PET-MAD-S 1.6 (machine-learned potential) run on RbLi2P (R-3m, no. 166) finished: lowest optical-branch frequency at the BZ center (negative for an imaginary mode) = 56.22 cm-1, average κL at room temperature = 2.643 W m-1 K-1, lattice thermal conductivity perpendicular to the c axis at room temperature = 3.579 W m-1 K-1, phonon thermal conductivity along the c-axis at room temperature = 0.771 W m-1 K-1, κl,avg (300 K, no isotope scattering) = 2.735 W m-1 K-1